DFT results

| Compound | Symmetry | Case | Theory | Remark | Result |
|---|---|---|---|---|---|
| Au$_{4}$CsP$_{2}$Rb | I$\bar{4}$m2, no. 119 | - | r²SCAN | - | bulk elastic modulus 34 GPa |
| AlAuZr | P6$_{3}$/mmc, no. 194 | +1.5% uniaxial strain along [11-20] | HSE06 | without LO-TO splitting | highest-frequency Γ mode without LO–TO splitting 330 1/cm |
| La$_{3}$OY | Pm$\bar{3}$m, no. 221 | at 1.5 GPa | HSE06 | - | electronic density of states near the Fermi level (within about 0.2 eV) 0.709 states/eV per atom |
| AsGaInP | Pmm2, no. 25 | - | HSE06 | - | V/N 24 A^3/atom |
| Rb2KTlI4 | P2/m | uniaxial ε_[100] = +2.4%, ε⊥ = 0 | PBEsol | - | strain-induced change in total energy 1.585 meV/atom; σ (uniaxial, tension positive) 0.457 GPa |
| CdPb$_{4}$Te$_{5}$ | I4/m, no. 87 | - | PET-OMat-S (machine-learned potential) | - | formation enthalpy -0.4 eV/atom |
| W2MoC2Si | Cm | - | rev-vdW-DF2 | - | electronic density of states near the Fermi level (within about 0.2 eV) 0.253 states/eV per atom |
| AlGaI$_{8}$Li$_{2}$ | C2, no. 5 | - | r²SCAN | - | largest normal-mode wavenumber at the simulation cell's Brillouin-zone center 339.5 1/cm; energy relative to the composition-weighted average of LiGaI$_{4}$ and LiAlI$_{4}$ in their I$\bar{4}$ forms 0.048 meV/atom |
| PdRb$_{2}$S$_{2}$ | Immm, no. 71 | -0.5% uniaxial strain along [100] | PBEsol | - | minimum optical phonon frequency ω$_{min}$ at the Γ point (imaginary modes negative) 58.29 1/cm; mean electronic dielectric constant ε$_{∞}$ 5.702; static refractive index n(0) averaged over directions 2.388 |
| Cu$_{4}$ScZn | F$\bar{4}$3m, no. 216 | - | LDA+U | - | electronic density of states near the Fermi level (within about 0.2 eV) 0.501 states/eV per atom |
| Hg$_{2}$Mg$_{2}$S$_{3}$Se | R3m, no. 160 | - | PBEsol | - | minimum optical phonon frequency ω$_{min}$ at the Γ point (imaginary modes negative) 19.55 1/cm |
| BrClIRb | R3m, no. 160 | - | SG4 | - | calculated E$_{gap}$ 2.0 eV |